gaseous GeCl2(NMe2)2, name: dichlorobis(dimethylamino)germane
functional: ωB97X-D3(BJ)
germanium–chlorine distance (centre to ligand): 2.148 Å
germanium–nitrogen distance (centre to ligand): 1.804 Å
∠Cl–Ge–Cl: 106 degrees
smallest angle between Ge–Cl and Ge–N bonds at the same Ge atom: 108 degrees
maximum bond angle θ(Cl-Ge-N): 113 degrees
∠N–Ge–N: 110 degrees